Simulation summary

Q: What does r2SCAN+D3(BJ) give for VW3S3Se5 in P3m1?
A: The volume is 19 A^3/atom.